DFT results

At the r²SCAN+rVV10 level, SrBaCdPbTe4 (P-1) (remark: doubtful: it includes the strain energy of another functional's geometry) shows an excess enthalpy over a mechanical mixture of P2/m SrBa2PbTe4 and P2/m SrCd2PbTe4 of 57.49 meV per atom.